According to r2SCAN meta-GGA, MnScGaS4 [Pnma] has a V_zz(Mn) of 2.18 ×10²¹ V/m², an asymmetry parameter of the electric field gradient at Mn of 0.99, a modulus of the manganese nuclear quadrupole coupling e²Qq/h of 17.4 MHz, a highest nuclear quadrupole resonance frequency of manganese of 4.60 MHz, a V_zz(Sc) of 1.17 ×10²¹ V/m² and an asymmetry parameter of the electric field gradient at Sc of 0.89. According to r2SCAN meta-GGA, Ca₃O₈Ru₂Sr [Iba2, no. 45] has a V_zz(Sr) of -6.31 ×10²¹ V/m², an asymmetry parameter of the electric field gradient at Sr of 0.90, a modulus of the strontium nuclear quadrupole coupling e²Qq/h of 46.5 MHz and a highest nuclear quadrupole resonance frequency of strontium of 7.22 MHz. According to r2SCAN meta-GGA, SSiTh [I4/mmm, no. 139] has a V_zz(S) of -1.75 ×10²¹ V/m², an asymmetry parameter of the electric field gradient at S of 0.00, a modulus of the sulfur nuclear quadrupole coupling e²Qq/h of 2.94 MHz and a highest nuclear quadrupole resonance frequency of sulfur of 1.47 MHz. According to r2SCAN meta-GGA, Zr2Fe2Ge2C [C2/m] has a V_zz(Zr) of 3.62 ×10²¹ V/m², an asymmetry parameter of the electric field gradient at Zr of 0.68, a modulus of the zirconium nuclear quadrupole coupling e²Qq/h of 15.4 MHz, a highest nuclear quadrupole resonance frequency of zirconium of 4.31 MHz, a V_zz(Fe) of -5.14 ×10²¹ V/m² and an asymmetry parameter of the electric field gradient at Fe of 0.57. At the r2SCAN+U level, O₄PaU [I4₁/amd, no. 141] shows a V_zz(O) of 0.68 ×10²¹ V/m², an asymmetry parameter of the electric field gradient at O of 0.92, a modulus of the oxygen nuclear quadrupole coupling e²Qq/h of 0.419 MHz and a highest nuclear quadrupole resonance frequency of oxygen of 0.112 MHz. At the r2SCAN+rVV10 level, C₁₇H₁₈N₄S [P1̄, no. 2] shows a V_zz(S) of 20.8 ×10²¹ V/m², an asymmetry parameter of the electric field gradient at S of 0.71, a modulus of the sulfur nuclear quadrupole coupling e²Qq/h of 34.9 MHz and a highest nuclear quadrupole resonance frequency of sulfur of 18.8 MHz. According to r2SCAN meta-GGA, NaYbMo2O8 [I-4] has a V_zz(Na) of -0.36 ×10²¹ V/m², an asymmetry parameter of the electric field gradient at Na of 0.00, a modulus of the sodium nuclear quadrupole coupling e²Qq/h of 0.909 MHz and a highest nuclear quadrupole resonance frequency of sodium of 0.455 MHz. At the r2SCAN+rVV10 level, SSeSn [C2/m, no. 12] shows a V_zz(Sn) of 0.70 ×10²¹ V/m², an asymmetry parameter of the electric field gradient at Sn of 0.75, a V_zz(Se) of -7.57 ×10²¹ V/m², an asymmetry parameter of the electric field gradient at Se of 0.36, a V_zz(S) of -5.67 ×10²¹ V/m² and an asymmetry parameter of the electric field gradient at S of 0.14.